smirnite (Bi2O5Te), orbitals: Bi O Te | r²SCAN+rVV10 | relative Te-p weight at the valence band edge of the isolated layer 3 % | relative Bi-s weight at the conduction band edge of the isolated layer 2 % | Bi p-orbital character of the CBM in the freestanding monolayer 28 % | relative O-s weight at the conduction band edge of the isolated layer 10 % | O p-orbital character of the CBM in the freestanding monolayer 13 % | relative Te-s weight at the conduction band edge of the isolated layer 0.00 %